Computed values

With r2SCAN+SOC, we obtain for MgCsAsO4 (space group R-3) a valence spin splitting of 0.00 meV, a valence spin splitting coefficient α of 0.00 eV Å, a conduction spin splitting of 0.00 meV and a conduction spin splitting coefficient α of 0.00 eV Å.